monoclinic RbCrPuO₆ [#4] | r²SCAN shifted to the HSE06 gap | refractive index for 589 nm light polarised at an angle of 33° to the a-axis: 1.75 | refractive index nb at 589 nm: 1.93 | principal index of refraction at λ = 589 nm with vibration direction 42° from c: 1.98
tetragonal BaSbSe₂F [#129] | r²SCAN+rVV10 shifted to the HSE06 gap | ordinary-ray index of refraction at a wavelength of 589 nm: 2.97 | refractive index along the c axis at 589 nm: 2.83
monoclinic C₄H₈Br₂CdN₈ [#14] | r²SCAN+rVV10 shifted to the HSE06 gap | refractive index for 589 nm light polarised at an angle of 31° to the a-axis: 1.64 | refractive index nb at 589 nm: 1.81 | principal index of refraction at λ = 589 nm with vibration direction 20° from c: 2.04
C16H32N2O9 [C2] | r²SCAN+rVV10 shifted to the HSE06 gap | refractive index for 589 nm light polarised at an angle of 15° to the a-axis: 1.63 | refractive index nb at 589 nm: 1.64 | principal index of refraction at λ = 589 nm with vibration direction 11° from c: 1.65